First-principles data

According to HSE, substitutional tin on the aluminum site (SnAl) (next to 3 As and 1 P) in Ga₄Al₂P₅As (P3m1, trigonal) (1 in 6) has a computed largest spacing between adjacent energy levels near the Fermi level of 1.931 eV and a computed HOMO-LUMO energy gap ΔE_HL of 0.000 eV. At the r²SCAN level, LaAgGeTe₃ (P2₁/m, monoclinic) shows a computed largest spacing between adjacent energy levels near the Fermi level of 1.278 eV and a computed HOMO-LUMO energy gap ΔE_HL of 1.278 eV.